DFT results

Calculations on CdHgSb4S8 [C2/m, #12] with PBEsol+D3(BJ) yield a theoretical E_gap of 0.78 eV. With B3PW91, we obtain for KMgAsCl6 [P312, #149] a theoretical E_gap of 4.91 eV. Calculations on Sb2S2Te [R3m, #160] with optB86b-vdW yield a theoretical E_gap of 0.69 eV. Calculations on sulvanite-type copper niobium sulfide with DFT-PBEsol yield a theoretical E_gap of 1.64 eV. With HSE06+D3(BJ), we obtain for HfSeTe [P3m1, #156] (at 3 gigapascals) a theoretical E_gap of 0.00 eV. With WC, we obtain for Na2PbBr4 [Cmmm, #65] a theoretical E_gap of 3.13 eV. With revTPSS, we obtain for NbFe2In [Fm-3m, #225] ((110) biaxial strain, ε∥ = +2%, ε⊥ = 0) a theoretical E_gap of 0.00 eV. With HISS, we obtain for BaSrSc4In2Ga2 [Amm2, #38] a theoretical E_gap of 0.00 eV. With PBEsol+SOC, we obtain for W2Pt3 [I4/mmm] (on the lattice of Cr2Pt3) a theoretical E_gap of 0.00 eV. Calculations on Sc3Ni6Zn2In [Immm, #71] with DFT-PBEsol yield a theoretical E_gap of 0.00 eV. With PBEsol0, we obtain for In4As3Sb [R3m, #160] ((0001) biaxial strain, ε∥ = -1.5%, ε⊥ = 0) a theoretical E_gap of 0.31 eV. With hybrid DFT (HSE06), we obtain for alpha-cristobalite germanium(IV) oxide (ε = +2.25% along [100], all other strain components zero) a theoretical E_gap of 5.52 eV. Experiment gives unstrained GeO2 (rutile, P42/mnm) a band gap of 4.68 eV. With hybrid DFT (HSE06), we obtain for ZnCdC2N4 [R-3m, #166] (superlattice with 1/1 periodicity) a theoretical E_gap of 3.52 eV. Calculations on chalcopyrite beryllium silicon nitride with hybrid DFT (HSE06) yield a theoretical E_gap of 4.89 eV. With GW (G0W0@r²SCAN), we obtain for Cu3Sc3SiSe8 [P-4, #81] a theoretical E_gap of 2.02 eV. Calculations on Ta3Mo5 [Im-3m] with DFT (LDA) yield a theoretical E_gap of 0.00 eV.